DFT results

| compound | system | functional | remark | result |
|---|---|---|---|---|
| gas-phase dissociative electron attachment e⁻ + InMe2(iPr-amd) → InMe(iPr-amd)⁻ + CH3 | iPr-amd: N,N'-diisopropylacetamidinato | ωB97M-V//ωB97X-D3(BJ) | not checked against measurements | thermochemical reaction threshold ΔE(0 K) 1.58 eV |
| gas-phase dissociation Co(MeCp)(chd) → Co(chd) + MeCp | chd: 1,3-cyclohexadiene | ωB97M-V//ωB97X-D3(BJ) | not checked against measurements; the double hybrid and the other functionals disagree; a ground state's spin is unsure | bond dissociation energy D_0 4.18 eV |